{"compound": "CaSbF6", "space_group": "R-3", "method": "DFT-PBEsol", "remark": "doubtful: the cells may differ in a second way, such as a distortion that only some of them made, so their differences needn't come from the stated change", "D(E) averaged from about 0.2 eV below to about 0.2 eV above E_F [states/eV per atom]": 0.568}
{"compound": "SrPt2GaGe", "space_group": "P4/nmm", "method": "r2SCAN+D3(BJ)", "D(E) averaged from about 0.2 eV below to about 0.2 eV above E_F [states/eV per atom]": 0.523}
{"compound": "Ti3TaC2N2", "space_group": "R-3m", "system": "(11-20)-oriented surface, t_film = 7.6 Å", "method": "DFT-HSE06", "D(E) averaged from about 0.2 eV below to about 0.2 eV above E_F [states/eV per atom]": 0.316}
{"compound": "Ca2LaAg2Ge2", "system": "(11-20) thin film, thickness ≈ 11 Å, indices referred to the ordered cell", "method": "DFT-r2SCAN", "D(E) averaged from about 0.2 eV below to about 0.2 eV above E_F [states/eV per atom]": 0.453}